Computed values

isolated slab with 6 metal-atom layers built from bulk P21/c HfO$_2$ in the (100) orientation, H$_2$O adsorbed on both faces, 4 per 27 Å² on each by r2SCAN+rVV10 (remark: not checked against measurements) => spacing between cation layers 1 and 2 (counted from the surface, mean of both faces) 2.243 Å, spacing between cation layers 2 and 3 (counted from the surface, mean of both faces) 2.781 Å, spacing between cation layers 3 and 4 (counted from the surface, mean of both faces) 2.241 Å
isolated slab with 4 metal-atom layers built from bulk P21/c Hf$_{0.5}$Zr$_{0.5}$O$_2$ in the (100) orientation, Hf planes alternating with Zr planes, no capping or adsorbates by r2SCAN+rVV10 (remark: not checked against measurements) => spacing between cation layers 1 and 2 (counted from the surface, mean of both faces) 2.198 Å, spacing between cation layers 2 and 3 (counted from the surface, mean of both faces) 2.801 Å
isolated slab with 2 metal-atom layers built from bulk P21/c ZrO$_2$ in the (111) orientation, relaxed in-plane lattice parameters, as-cut surface areas, clean surfaces by r2SCAN+rVV10 (remark: not checked against measurements; the film left that phase as it relaxed, and what it became depends on the search) => spacing between cation layers 1 and 2 (counted from the surface, mean of both faces) 3.063 Å